Computed values

Formula & Symmetry & Method & Result \\
\hline
Ni1 Pr3 Sn7 & Amm2, No. 38 & r2SCAN & formation enthalpy -0.62 eV atom⁻¹ \\
Hg3GeO4 & P1 & r2SCANh, of the electrons alone, at long wavelengths & birefringence Δn 0.496; refractive index (RI) 2.078 \\